adsorbed AlCl3 on the aluminum-terminated (100) surface of RuAl already bearing 1.9 PF3 per square nanometer (cell cross-section 1.07 nm^2) was studied in rev-vdW-DF2, where its shortest bond from adsorbate Al to surface Ru equals 2.52 Å, its shortest bond from adsorbate Al to surface Al equals 2.79 Å, its shortest bond from adsorbate Cl to surface Al equals 2.35 Å and its longest Al-Cl bond length within the adsorbate equals 2.31 Å.